crystal; system; method; remark; result
[SbOF(OH)4]²⁻(aq); S = 0 state in an octahedral environment; B3LYP-D4/C-PCM with 12 explicit outer waters; -; "mean Sb–F bond distance 2.045 Å; mean Sb=O distance 1.934 Å; mean bond length ⟨Sb–OH⟩ 2.026 Å; hydrogen-bond number NHB (donor: solute, acceptor: outer waters) 4; number of hydrogen bonds donated to the solute by outer-shell water molecules 9"
amorphous In-Ga oxide (In:Ga = 1:2); "O atom (bonded to 2 In and 1 Ga; 2.55 Å from the defect) at an O vacancy holding one H (charge -1; as H on metal; the missing O was bonded to 2 In and 2 Ga; nearest metals Ga at 1.9 Å, Ga at 2.4 Å, In at 2.5 Å, In at 2.6 Å and In at 2.7 Å)"; r2SCAN; "not checked against measurements; a learned potential made the glass; metals trap two of the electrons, and in HSE06 such forms are almost never as stable as charge +1; without the cell's charged background, about 0.2 eV higher per unit of positive charge; with the core hole its sign may differ"; "initial-state O 1s core-level binding energy shift relative to the O average in the defect-free film -0.38 eV; O 1s binding energy shift without final-state effects, relative to the same atom in the absence of the defect -0.04 eV"
dissociation of adsorbed PH into adsorbed H and adsorbed P on Si-terminated RhSi(011) with the MnP structure (b < a < c setting); -; rev-vdW-DF2; -; "P-H bond length in the transition state (breaking bond) 1.97 Å; magnitude of the imaginary frequency at the transition state in the rigid-slab approximation 629 1/cm; net adsorbate charge at the transition state from Bader analysis -0.47 e; change in forward activation energy on including zero-point energy -0.08 eV"
gaseous Os(OH)4; name: tetrahydroxoosmium; ωB97M-V//ωB97X-D3(BJ); "not checked against measurements; a ground state's spin is unsure"; "adiabatic ionization potential 8.26 eV; vertical first electron affinity 1.97 eV; adiabatic EA 2.50 eV"
monoclinic P21/c HfO2 with 3.12% cation-site Ba doping and 1.56% of O sites vacant for charge compensation; polar-phase (111) in-plane lattice, ε∥ = 0%, this phase in its lowest-energy epitaxial orientation, single quasirandom Hf31BaO63 supercell; PBEsol; "not checked against measurements; the monoclinic phase is strongly distorted"; "shortest axis of the pseudocubic unit cell 5.075 Å; middle pseudocubic lattice parameter 5.158 Å; longest pseudocubic lattice constant 5.409 Å"
the gas-phase dissociation TaCl4(O2CH) → TaCl3(O2CH) + Cl; -; r2SCAN-D4//ωB97X-D3(BJ); not checked against measurements; bond strength (BDE, 0 K) 4.01 eV
ALD surface step RhH* + H* → Rh* + H2* on the Al/Rh-terminated RhAl(110) slab; -; harmonic transition-state theory on RPBE//rev-vdW-DF2; only an estimate, as no saddle converged; "log10 k_fwd (s⁻¹ per site, unit coverages) at 200 °C -1.7; log10 k_fwd (s⁻¹ per site, unit coverages) at 300 °C 0.7; log10 k_fwd (s⁻¹ per site, unit coverages) at 400 °C 2.4; lg(k_rev/s⁻¹) at 300 °C, site-normalised, unit coverages 4.4"
amorphous indium gallium zinc oxide with an atomic ratio of In:Ga:Zn = 1:1:2; "O atom (bonded to 2 In, 1 Ga and 1 Zn; 2.69 Å from the defect) at interstitial H (charge +1; as a hydroxyl; nearest metals In at 2.5 Å, In at 2.6 Å, Zn at 2.7 Å, In at 2.8 Å and Zn at 2.8 Å)"; HSE06 on r2SCAN geometries; "such values missed their lab check; a learned potential made the glass"; ¹⁷O C_Q 2.87 MHz